formula; space group; system; theory; result
NiAs-type nickel(II) telluride; -; -; PW91; electronic DOS in a window of about ±0.2 eV centered on the Fermi energy 0.608 states/eV per atom
body-centered cubic rubidium; -; -; optB88-vdW; "electronic DOS in a window of about ±0.2 eV centered on the Fermi energy 0.797 states/eV per atom; average Fermi velocity 7.615 10⁵ m/s"
hcp Cd; P63/mmc; -; r2SCAN meta-GGA; "electronic DOS in a window of about ±0.2 eV centered on the Fermi energy 0.200 states/eV per atom; average Fermi velocity 14.99 10⁵ m/s"
α-gallium; -; uniaxial strain ε = +1% along [100]; DFT (PBE); "electronic DOS in a window of about ±0.2 eV centered on the Fermi energy 0.225 states/eV per atom; average Fermi velocity 7.855 10⁵ m/s; tension-positive uniaxial stress 0.766 GPa"